| formula | space group | system | method | result |
|---|---|---|---|---|
| 4H-Ge | P63/mmc | +1% biaxial strain in the (0001) plane | BLYP | energy relative to the unstrained cell 1.863 meV/atom; mean in-plane stress, positive in tension 1.141 GPa |
| In3GaN4 | C2/m, #12 | (001) biaxial strain, ε = -1.6% | DFT (PBEsol) | energy relative to the unstrained cell 7.227 meV/atom; mean in-plane stress, positive in tension -6.081 GPa |
| Ti2CN | R-3m, #166 | ε_[1-100] = +2.4%, uniaxial | GFN1-xTB (tight binding) | energy relative to the unstrained cell 5.477 meV/atom; uniaxial stress, positive in tension 7.252 GPa |
| orthorhombic perovskite barium titanium oxide | - | (010) biaxial strain, ε = -1% | PET-OMAD-S+D3(BJ) (machine-learned potential) | energy relative to the unstrained cell 2.701 meV/atom; mean in-plane stress, positive in tension -3.617 GPa |
| GaAl2N3 | P3m1 | -0.5% biaxial strain in the (0001) plane | PET-MAD-S 1.6 (machine-learned potential) | energy relative to the unstrained cell 0.744 meV/atom; mean in-plane stress, positive in tension -2.239 GPa |
| ScAlN2 | P3m1, #156 | ε_[0001] = -0.75%, uniaxial | SevenNet-l3i5+D3(BJ) (machine-learned potential) | energy relative to the unstrained cell 0.240 meV/atom; uniaxial stress, positive in tension -0.814 GPa |
| elemental selenium | P3121, #152 | shear strain of +4.5% between the [11-20] and [1-100] directions | PET-OMat-S+D3(BJ) (machine-learned potential) | energy relative to the unstrained cell 1.875 meV/atom; shear stress 0.528 GPa |
| ScInAlN3 | I4mm | +1% uniaxial strain along [110] | DFT (PBEsol) | energy relative to the unstrained cell 0.803 meV/atom; uniaxial stress, positive in tension 2.486 GPa |